With optPBE-vdW, we obtain for LaMgZn2 (Amm2) an average volume per atom of 24.0 Å3/atom.

With HISS+SOC, we obtain for Na3Sc2AlSb3H3 (R3) a theoretical VBM–CBM gap of 1.29 eV.

Calculations on CdZn3SnO6 (R3m) with HSE06 yield a theoretical min. direct gap of 1.477 eV and an orientationally averaged effective hole mass (harmonic average) of 0.801 m_0.

With rVV10, we obtain for ordered AgBr0.5I1.25Cl0.25 (Cm) an isotropic aggregate VP of 2.396 km/s, a polycrystalline shear wave velocity of 1.112 km/s and a Debye temperature ΘD from the average sound velocity of 117.6 K.

Calculations on Sb4S5 (P2_1) (under 3 GPa) with rVV10 (remark: without LO-TO splitting) yield a highest Γ-point phonon frequency of 333 cm^-1.

Calculations on TiCdGa2 (P4/mmm) with RPA@r²SCAN yield a ΔHf of -0.25 eV atom⁻¹.

Calculations on AlCo3Ge2 (P6/mmm) (fixed SnCo3Ge2 cell) with HSE03 yield a N(E) within ~0.2 eV of EF of 0.270 states/eV per atom, a spin polarization near the Fermi level of -18.08 % and a maximum local spin moment of 0.625 μ_B.

With r²SCAN-L, we obtain for ZrAlC2 (P4/mmm) a N(E) within ~0.2 eV of EF of 0.637 states/eV per atom and an average electron speed at the Fermi level of 4.314 10⁵ m/s.